HgTe (space group P3$_2$21, trigonal), (0001) plane strained biaxially by +1.5% | DFT-PBEsol | lowest optical-branch frequency at the BZ center (negative for an imaginary mode): 21.09 cm-1
C15 TiCo$_2$, +1.5% uniaxial strain parallel to [001] | SevenNet-0 (machine-learned potential) | strain energy: 0.920 meV/atom | uniaxial stress σ (positive in tension): 1.595 GPa
WN (space group P6$_3$mc, hexagonal) | CHGNet 0.3.0 (machine-learned potential) | C44: 21.54 GPa | Poisson's ratio (Voigt–Reuss–Hill average): 0.431 | longitudinal sound velocity v$_l$ (polycrystalline): 4.761 km s⁻¹ | S-wave velocity of the polycrystalline material: 1.656 km s⁻¹ | elastic-constant Debye temperature T$_D$: 245.5 K
GaAl$_5$P$_6$ (space group Pmm2, orthorhombic), constrained to the GaAl$_5$As$_6$ lattice | DFT-PBEsol | lowest optical-branch frequency at the BZ center (negative for an imaginary mode): 86.17 cm-1 | mean high-frequency relative permittivity: 9.147 | zero-frequency electronic refractive index (directional average): 3.025
SnPtSe$_4$, free-standing 2D crystal, strained +2% along both in-plane axes | PET-MAD-S 1.6 (machine-learned potential) | strain energy: 8.808 meV/atom | average in-plane stress σ$_{2D}$ (+ tensile, − compressive): 1.637 N/m
B$_3$As$_2$Sb (space group P3m1, trigonal), -0.8% uniaxial strain parallel to [0001] | DFT-PBEsol (remark: without LO-TO splitting) | highest-frequency Γ mode without LO–TO splitting: 703 cm-1
TiTaO$_4$ (space group P$\bar{4}$m2, tetragonal), at 8 GPa | RPBE | electronic density of states near the Fermi level (within about 0.2 eV): 0.673 states/eV per atom | spin polarization near the Fermi level: 85.58 % | maximum atom-resolved spin moment: 0.568 μB
Y$_3$CF$_5$ (space group P$\bar{6}$2m, hexagonal) | GLLB-SC | m$_e$*: 0.63 m₀